First-principles data

| Compound | Case | Functional | Length of the new Si-Cl bond in the product [Å] |
|---|---|---|---|
| F-terminated Si(100)-(2×1), one F per dimer atom | etch step (*Si)2(*SiF)Si• + BCl3(g) → (*Si)2(*SiF)SiCl + BCl2(g) (the dangling bond taking Cl from BCl3), cell area 1.18 nm² | r2SCAN+rVV10 | 2.06 |